amorphous In-Ga-Zn oxide (In:Ga:Zn = 2:1:3), O atom (bonded to 3 In and 1 Zn; 2.76 Å from the defect) at an O vacancy holding one H (charge +1; as H on metal; the missing O was bonded to 2 In and 1 Zn; nearest metals Zn at 1.8 Å, In at 2.0 Å, In at 2.3 Å, In at 3.3 Å and Zn at 3.5 Å) / HSE06 on r2SCAN geometries (remark: such values missed their lab check; a learned potential made the glass; the sign means little, as η is near 1) / ¹⁷O quadrupolar coupling constant C_Q: -0.90 MHz
monoclinic HfO2 (P21/c, monoclinic), carbon interstitial, spin magnetic moments of 1 and 0 μB in charge states +3 and +2, respectively, metastable in charge state +3 / r2SCAN meta-GGA (remark: one charge is never the lowest (negative U); this method missed its lab check) / transition level ε(2+/3+) measured from the VBM: 0.23 eV / transition level ε(2+/3+) measured down from the CBM: 4.36 eV
atomic Cl adsorbed on chlorinated rutile TiO2(110), with 2.6 terminal Cl and 2.6 bridging Cl per nm², areal density of adsorbates: 0.87 nm⁻² / ωB97M-V//r2SCAN+rVV10 (remark: not checked against measurements; depends on the slab's thickness; a bond of the surface opens) / adsorption energy E_ads (negative = exothermic): -0.96 eV / ΔE_ads relative to ½ Cl2(g): 0.29 eV
YAl3N4 (Cm, monoclinic), substitutional copper impurity at the aluminum site, chemically ordered alloy, 2a site, 4 N neighbors, mean bond length 1.96 Å / r2SCAN meta-GGA / copper Bader net charge at a total defect charge of +4: 0.78 e / copper Bader net charge at a total defect charge of +3: 0.71 e / copper Bader net charge at a total defect charge of -1: 0.76 e / copper Bader net charge at a total defect charge of -2: 0.43 e
gas-phase ligand exchange Ni(CH2CHCH2)Cp + SiH3N(CH3)2 → Ni(N(CH3)2)Cp + SiH3CH2CHCH2 / ωB97X-D3(BJ) / length of the newly formed Ni–N bond in the first product: 1.79 Å / Mayer bond order between the newly bonded Ni and N atoms in the first product: 1.02 / q_Ni (Hirshfeld, product 1): 0.25 e / d(Si–C) of the new bond in the second product: 1.88 Å / Mayer bond order between the newly bonded Si and C atoms in the second product: 1.03 / Hirshfeld charge at the Si center of the second product: 0.31 e
Al(CH3CH(CH2)CH3)(CH3CH(CH3)O) adsorbed on Al-terminated γ-TiAl(110) / rev-vdW-DF2 (remark: this method missed its lab check) / formation energy w.r.t. Al(s) + CH4(g) + H2O(g) + H2(g): 1.92 eV
CuBi (Pmma, orthorhombic), r²SCAN meta-GGA geometry, axes labelled c, a, b from longest to shortest / DFT (PBEsol) (remark: without dispersion, so weakly bound layers or chains may lie too far apart) / ⟨v_F⟩: 8.63 ×10⁵ m/s
MoI3 adsorbed on the Mo(111) surface / optB88-vdW//rev-vdW-DF2 (remark: the same calculation in rev-vdW-DF2 missed its lab check on binding energies) / harmonic Gibbs free energy of adsorption at 10 Pa and 200 °C: -6.80 eV / harmonic Gibbs free energy of adsorption at 10 Pa and 300 °C: -6.50 eV / harmonic Gibbs free energy of adsorption at 10 Pa and 400 °C: -6.21 eV
gas-phase reaction Sc(OMe)3 → Sc(OMe)2 + OMe / a collision-limit estimate on CCSD(T)//PBE0-D3(BJ) (remark: not checked against measurements) / log10(k∞,max/s⁻¹) at 200 °C: -35.9 / log10(k∞,max/s⁻¹) at 300 °C: -26.5 / log10(k∞,max/s⁻¹) at 400 °C: -19.8
gas-phase dissociative ionization e⁻ + SiMe2F2 → SiMe2F + F⁺ + 2 e⁻ / ωB97M-V//ωB97X-D3(BJ) (remark: not checked against measurements) / E_th (thermochemical, 0 K): 24.48 eV
an extra Cu atom in amorphous Zn2SiO4, charge +1, Fermi level at mid-gap, mean over cells' lowest sites / PBEsol on r2SCAN geometries (remark: not checked against measurements; a learned potential made the glass) / E_sol vs. bulk Cu: 0.30 eV / solution energy relative to a free copper atom: -3.78 eV
gas-phase dissociative electron attachment e⁻ + TaCl4(dmp) → TaCl3(dmp) + Cl⁻, dmp: 3-dimethylaminopropyl / PBE0-D3(BJ)//ωB97X-D3(BJ) (remark: not checked against measurements) / E_th (thermochemical, 0 K): 0.28 eV